formula	case	method	remark	Ea relative to separately adsorbed reactants [eV]
reaction Ru(chd)* + O* → Ru* + cyclo[CH(O)CH2CH2CHCHCH]* on Ru(0001)	chd: 1,3-cyclohexadiene	r2SCAN+rVV10//rev-vdW-DF2	the same calculation in rev-vdW-DF2 missed its lab check	2.31